With r2SCAN+rVV10 fit to orders, Monte Carlo, we obtain for tetragonal FLi4MnO4 (space group I-4, tetragonal) (transition: Curie) a Curie point from a fit to magnetic orderings of 12 K.

With r2SCAN+U fit to orders, Monte Carlo, we obtain for KNiCrF6 (space group F-43m) (transition: Curie) a Curie point from a fit to magnetic orderings of 101 K.

Calculations on TiVF6 (space group P21/c) with r2SCAN+U fit to orders, Monte Carlo yield a Curie point from a fit to magnetic orderings of 33 K.

Calculations on orthorhombic FOV (space group Pmn2_1, orthorhombic) with r2SCAN+U fit to orders, Monte Carlo yield a Curie point from a fit to magnetic orderings of 303 K.

When Fe3O4 (magnetite, Fd-3m) is measured, the Curie temperature is 580 °C (thermal demagnetization). Calculations on orthorhombic Fe3O4 (space group Imma, orthorhombic) (transition: Curie) with r2SCAN+U fit to orders, Monte Carlo yield a Curie point from a fit to magnetic orderings of 683 K.

Calculations on cubic CoF6PdRb2 (space group Fm-3m, cubic) (transition: Curie) with r2SCAN+U fit to orders, Monte Carlo yield a Curie point from a fit to magnetic orderings of 359 K.

Calculations on TlFeCrF6 (space group I-4m2) (transition: Curie) with r2SCAN+U fit to orders, Monte Carlo yield a Curie point from a fit to magnetic orderings of 67 K.

With r2SCAN+rVV10 fit to orders, Monte Carlo, we obtain for rhombohedral AsCr2O6Sb (space group R3, rhombohedral) (transition: Curie) a Curie point from a fit to magnetic orderings of 158 K.